LDA gives α-SnO a density of states within about 0.4 eV of the Fermi energy of 0.040 states/eV per atom.